DFT results

compound  symmetry  theory  remark  formation energy referenced to the P3221 phases of TiO2 and GeO2 [meV atom⁻¹]
TiGe2O6  C2  r2SCAN  doubtful: the cell and its end members may not have kept one structure  -2.890